r2SCAN+rVV10 run on wz-CoO(0001) with 5.7 bridging OH nm⁻², as a model of the native oxide on cobalt, MoO2Cl2 adsorbed on a full inhibitor layer of aniline (bound by aniline + OH* → C6H6N* + H2O; 3.6 per nm²), less one molecule per cell,, lateral cell area: 1.40 nm² finished: shortest distance from the molecule's O to the surface's Co = 2.03 Å, shortest distance from the molecule's Mo to the surface's O = 2.03 Å, height of the precursor's Mo above the undisturbed layer's top heavy atom = -2.4 Å, net Bader charge of the adsorbed molecule = -0.39 e